Simulation summary

According to r2SCAN meta-GGA, Ti2NiAl3 (P63/mmc) has a shear modulus of elasticity of 101 GPa, an elastic modulus (E) of 243 GPa, a lateral contraction ratio ν of 0.20, a ρ_calc of 4.40 g/cm3, a bulk modulus of 133 GPa and an AU of 0.01.

According to r2SCAN meta-GGA, HfTa6Mo2 (C2/m) has a shear modulus of elasticity of 73.6 GPa, an elastic modulus (E) of 197 GPa, a lateral contraction ratio ν of 0.33, a ρ_calc of 15.1 g/cm3, a bulk modulus of 197 GPa and an AU of 0.18.